Calculated properties

Q: What does HSE06 give for Hf on Ga's site next to a vacancy of Ga in β-Ga2O3 (C2/m) (in its lowest form at each charge) (remark: not checked against measurements)?
A: The Ω_rel at q = 0 is 4.4 Å³.

Q: What does r²SCAN give for the Mg_In-S_P associate in zinc-blende indium phosphide (ground-state configuration in each charge state)?
A: The Ω_rel at q = 0 is -2.8 Å³, the slope of the defect formation energy versus biaxial strain in the (001) plane (tensile positive) for charge state 0 is 11 meV/%, the rate of change of the formation energy with uniaxial-stress tensile strain along [110], q = 0, lowest value over orientations is 4 meV/% and the highest slope of formation energy vs. tensile strain among defect orientations, uniaxial stress along [110], charge 0 is 7 meV/%.

Task: estimate the HSE06 result for Hf on Al's site next to Si on Al's site in alpha-Al2O3 (R-3c) (in its lowest form at each charge) (remark: not checked against measurements).
Answer: Ω_rel at q = 0 16.6 Å³, slope of the defect formation energy versus biaxial strain in the (001) plane (tensile positive) for charge state 0 -469 meV/% and strain derivative of the defect formation energy under uniaxial tension along [100], charge state 0 -164 meV/%

Task: estimate the DD-r2SCAN result for the Al_Hf-Ti_Hf associate in HfZrO4 (HZO) (Pc) (ordered alloy, lowest-energy configuration for each charge state) (remark: not checked against measurements).
Answer: relaxation volume ΔV_rel of the -1 charge state, Fermi energy at the valence band edge -5.1 Å³, defect relaxation volume in charge state -1 at EF = E_CBM -7.2 Å³, change in formation energy per unit tensile biaxial strain in the (001) plane for charge state -1 with the Fermi level at the valence band maximum 60 meV/% and strain sensitivity of the charged-state formation energy at the VBM, q = -1, uniaxial tensile stress along [100], signed per unit tensile strain -26 meV/%

Task: estimate the DD-r2SCAN result for Li on Be's site next to a vacancy of Be in wurtzite BeO (P63mc) (in its lowest form at each charge) (remark: not checked against measurements).
Answer: Ω_rel at q = 0 7.8 Å³, slope of the defect formation energy versus biaxial strain in the (001) plane (tensile positive) for charge state 0 -206 meV/%, rate of change of the formation energy with uniaxial-stress tensile strain along [100], q = 0, lowest value over orientations -79 meV/% and highest slope of formation energy vs. tensile strain among defect orientations, uniaxial stress along [100], charge 0 -76 meV/%

Task: estimate the DD-r2SCAN result for Bi_Zn in zinc-blende ZnTe (ground-state configuration in each charge state) (remark: not checked against measurements).
Answer: Ω_rel at q = 0 28.1 Å³, slope of the defect formation energy versus biaxial strain in the (001) plane (tensile positive) for charge state 0 -81 meV/%, rate of change of the formation energy with uniaxial-stress tensile strain along [110], q = 0, lowest value over orientations -51 meV/% and highest slope of formation energy vs. tensile strain among defect orientations, uniaxial stress along [110], charge 0 -30 meV/%

Task: estimate the HSE06 result for Si on Y's site next to Zr on Y's site in cubic Y2O3 (Ia-3) (in its lowest form at each charge) (remark: not checked against measurements).
Answer: Ω_rel at q = 0 -9.0 Å³, biaxial strain coefficient of the defect formation energy ((001) plane, tensile positive), lowest value over all orientations, charge state 0 18 meV/%, (dE_f/dε_∥)_max over orientations, (001) biaxial strain, tension positive, q = 0 131 meV/%, rate of change of the formation energy with uniaxial-stress tensile strain along [110], q = 0, lowest value over orientations -46 meV/% and highest slope of formation energy vs. tensile strain among defect orientations, uniaxial stress along [110], charge 0 128 meV/%

Q: What does r²SCAN give for the Ga_Ge-N_O associate in rutile germanium dioxide (ground-state configuration in each charge state) (remark: depends on the cell's size; not checked against measurements)?
A: The relaxation volume ΔV_rel of the +4 charge state, Fermi energy at the valence band edge is 17.7 Å³, the defect relaxation volume in charge state +4 at EF = E_CBM is 50.7 Å³, the change in formation energy per unit tensile biaxial strain in the (001) plane for charge state +4 with the Fermi level at the valence band maximum is -401 meV/%, the strain derivative of the defect formation energy for uniaxial stress along [100] (tensile strain positive), charge state +4, EF at the VBM, minimum over defect orientations is -169 meV/% and the max. dE_f/dε over orientations (uniaxial stress ∥ [100], tensile ε > 0, q = +4, EF = E_VBM) is -43 meV/%.